Task: estimate the r²SCAN+rVV10 result for tetragonal AgInSnSe$_{4}$ in No. 82.
Answer: density 5.63 g/cm^3, E$_{compound}$ − E$_{competing}$ phases 18 meV atom⁻¹ and E$_{coh}$ 3.33 eV atom⁻¹

Q: What does r²SCAN give for orthorhombic La$_{3}$AlO$_{6}$ in No. 36?
A: The G is 49 GPa and the Young's modulus E is 130 GPa.

Task: estimate the r²SCAN result for cubic PbPtS in No. 198.
Answer: bulk elastic modulus 111 GPa

Q: What does a learned potential, at 300 K with vibrations, on a structure that the potential relaxed and DFT didn't give for monoclinic YWN$_{3}$ in No. 15?
A: The finite-temperature volume V at 300 K (MLIP, vibrations included) is 14.70 Å3/atom.

Task: estimate the r²SCAN with the gap of HSE06, with independent particles result for cubic KTaO$_{3}$ in No. 221.
Answer: imaginary refractive index k of the film at 193 nm 1.12 and 193 nm refractive index (RI) of the film 2.24

Task: estimate the r²SCAN, with independent particles result for 4H-InN.
Answer: imaginary refractive index k of the film at 193 nm 1.12 and 193 nm refractive index (RI) of the film 2.14

Q: What does phonons alone in r²SCAN, at 300 K give for cubic HfBi in No. 198?
A: The electronic mean free path ℓ at T = 300 K calculated with r²SCAN is 7.6 nm.

Task: estimate the r²SCAN result for Mg4B6O12S in I-43m.
Answer: enthalpy of formation -2.7 eV atom⁻¹

Task: estimate the r²SCAN result for orthorhombic CaC$_{2}$ in No. 63.
Answer: calculated bandgap 0.0 eV

Q: What does HSE06+D3 give for trigonal InS in No. 164?
A: The net magnetization is 0.0 μB per atom.

Task: estimate the Boltzmann transport with scattering in proportion to the density of states (r²SCAN's bands fitted to HSE06's, with spin-orbit coupling) result for Cu2HgSnTe4 in I-42m (temperature: 300, bands: hse06, doping: 20).
Answer: thermoelectric power for 10²⁰ electrons/cm³ at 300 K assuming a relaxation time inversely proportional to the density of states -13 uV/K and thermopower at p = 10²⁰ cm⁻³ and T = 300 K with a scattering rate proportional to the density of states 46 uV/K

Task: estimate the r²SCAN result for TaNbO5 in P-1.
Answer: bulk elastic modulus 129 GPa

As measured, NaNiO2 (C2/m) has a density of 4.72 g/cm³ (monoclinic low-temperature form).
Q: What does r²SCAN+U give for O'3-NaNiO$_{2}$ in No. 12?
A: The density is 4.80 g/cm^3.

Q: What does r²SCAN+rVV10 give for stannite-type Cu$_{2}$CdGeTe$_{4}$?
A: The enthalpy of formation is -0.2 eV atom⁻¹.

Q: What does GGA-PBEsol give for Ti3C2Se in P-3m1?
A: The calculated bandgap is 0.0 eV.

Q: What does Boltzmann equation in r²SCAN give for monoclinic MgZnBr$_{4}$ in No. 14?
A: The off-diagonal share of κ$_{lat}$ at 300 K with the r2SCAN meta-GGA is 25 %, the max/min LTC anisotropy at 300 K (DFT-r2SCAN + BTE) is 1.96, the worst-direction phonon thermal conductivity k$_{ph}$ at 300 K (Boltzmann transport, r2SCAN) is 0.41 W m⁻¹ K⁻¹, the mean relative phonon linewidth at 300 K (r2SCAN) is 5.4 % and the κ$_{l}$,avg (300 K, phonon BTE, r2SCAN) is 0.64 W m⁻¹ K⁻¹.

Task: estimate the HSE result for MgPtTeO6 in P321.
Answer: enthalpy of formation -1.2 eV atom⁻¹

Q: What does GGA-PBEsol give for hexagonal BaBeGe in No. 194?
A: The volume is 24 Å3/atom.

Task: estimate the r²SCAN+rVV10 result for the (102) facet of monoclinic KMg$_{2}$BiSe in No. 14.
Answer: valence band maximum below the vacuum level 4.0 eV

Task: estimate the r²SCAN+rVV10 result for orthorhombic LiBiSnTe$_{3}$ in No. 44.
Answer: G 23.2 GPa and Young's modulus E 58.1 GPa

Q: What does Boltzmann equation in r²SCAN+U give for cubic CoMnCr$_{4}$O$_{8}$ in No. 216 (temperature: 300)?
A: The average frequency-normalised phonon broadening at 300 K from r2SCAN+U Boltzmann transport calculations is 0.50 % and the off-diagonal share of the phonon thermal conductivity at 300 K in an r2SCAN+U BTE calculation is 1.00 %.

Q: What does r²SCAN give for the (102) facet of tetragonal AgAlSi$_{2}$As$_{4}$ in No. 82 (remark: may be polar)?
A: The surface energy per unit area is 0.7 J m⁻².

Q: What does r²SCAN give for MgMoB₄ in P6/mmm?
A: The G is 190 GPa and the Young's modulus E is 441 GPa.

Task: estimate the r²SCAN result for the (01-12) facet of rhombohedral BiAlO$_{3}$.
Answer: surface energy per unit area 0.9 J m⁻²